DFT results

* orthorhombic perovskite sodium manganese trifluoride: DFT (r2SCAN) magnetization M 0.00 μB/atom
* orthorhombic calcium chloride [Pnnm, #58], under biaxial strain of -1% in the (100) plane: DFT (PBEsol) static dielectric constant κ 7.2; vs experimental value: unstrained CaCl2 (deformed rutile, Pnnm): static permittivity 10.5
* TiWSSe3 [P3m1, #156], under biaxial strain of +3% in the (0001) plane: PBE+D3(BJ) a-axis length 3.413 angstrom, c-axis lattice parameter 12.30 angstrom, density ρ 6.699 g cm⁻³, average distance from each atom to its closest neighbor 2.524 angstrom, minimum first-shell coordination distance d_min of W 2.456 angstrom, longest W bond length in the first coordination shell 2.575 angstrom
* BiAlO3 [R3m]: PBEsol+D3(BJ) directionally averaged hole effective mass (harmonic mean) 1.380 m₀
* NiFeO2 [C2/m, #12], -1% uniaxial deformation along [010]: SevenNet-l3i5 (machine-learned potential) (remark: doubtful: it relaxed to a cell whose proportions differ from the given one's by over 8%) V/N 10.1 Å3/atom
* Ge2ZrNbO6 [P4/mmm, #123]: SevenNet-l3i5 (machine-learned potential) V/N 13.9 Å3/atom
* ZnScSi [P-6m2, #187]: PET-OMat-S (machine-learned potential) Voigt–Reuss–Hill shear modulus 44.82 GPa, VRH-averaged elastic modulus E 112.2 GPa, C11 200.0 GPa, C12 64.21 GPa, C13 69.40 GPa, C33 57.69 GPa
* ordered InP0.5Sb0.5 [P-4m2, #115]: DFT (PBEsol) (remark: doubtful: it includes the strain energy of another functional's geometry) ΔE_f -0.08 eV atom⁻¹
* Mg3CaH8 [Immm, #71], 4.5 GPa: GLLB-SC electron effective mass 0.63 m₀
* YCu2Er [Fm-3m]: DFT (PBEsol) density ρ 8.012 g cm⁻³, average distance from each atom to its closest neighbor 2.955 angstrom, a-axis length 6.824 angstrom, ⟨d_NN⟩ (Er site, 8-fold coordination) 2.955 angstrom
* WSSe [Pm], -1.2% biaxial strain in the (001) plane: PET-MAD-S 1.6+D3(BJ) (machine-learned potential) E_strained − E_unstrained 4.838 meV per atom, average in-plane stress (σ_xx + σ_yy)/2 (tensile > 0) -3.369 GPa
* Au4InBi [R3], -4.5% biaxial strain in the (0001) plane: PET-OMat-S+D3(BJ) (machine-learned potential) E_strained − E_unstrained 36.63 meV per atom, average in-plane stress (σ_xx + σ_yy)/2 (tensile > 0) -6.605 GPa
* NaKGeF6 [F-43m, #216], -1.5% biaxial (001) strain at constant perpendicular cell length: DFT (PBEsol) min. optical phonon freq. at Γ (imag. as negative) -38.70 cm⁻¹
* Ti3Ba4O10 [Cmce, #64], -2.4% uniaxial deformation along [010]: DFT (PBEsol) a-axis length 5.648 angstrom, b-axis length 5.500 angstrom, c-axis lattice parameter 29.30 angstrom, density ρ 6.223 g cm⁻³, average distance from each atom to its closest neighbor 2.146 angstrom, minimum first-shell coordination distance d_min of Ba 2.731 angstrom
* Al2Zr5C3 [R-3m, #166], under biaxial strain of -0.8% in the (11-20) plane: PET-MAD-S 1.6 (machine-learned potential) V/N 16.4 Å3/atom
* HfAl2PbO6 [P4/mmm, #123], 6 GPa: DFT (PBEsol) electron effective mass 0.48 m₀
* Sn3Fe13 [Pm-3m, #221], 10 GPa: DFT (PBEsol) V/N 11.9 Å3/atom
* Ti2MoHf3N6 [C2/m, #12]: LAK (remark: doubtful: it includes the strain energy of another functional's geometry) ΔE_f -1.57 eV atom⁻¹
* KLaTi2O6 [Amm2], +3.38% shear strain between [100] and [001]: PBEsol+U electron effective mass 1.06 m₀
* ordered InP0.5As0.5 [Cm, #8], -2% uniaxial deformation along [100]: DFT (PBE) E_strained − E_unstrained 2.595 meV per atom, tension-positive uniaxial stress -1.470 GPa
* Ga4CuAu [Pmn21, #31]: PBE+D4 (remark: doubtful: the average over energy may be far from the value at the Fermi level itself, and can even change the other way) N(E) within ~0.4 eV of E_F 0.304 states/eV per atom
* ordered In1.5Ga0.5O3 [R3, #146]: hybrid DFT (HSE06) computed E_g 2.69 eV
* InAlPSb [R3m]: DFT (r2SCAN) N(E) within ~0.2 eV of E_F 0.019 states/eV per atom
* CdZnTe2 [R3m]: DFT (PBEsol) V/N 31.1 Å3/atom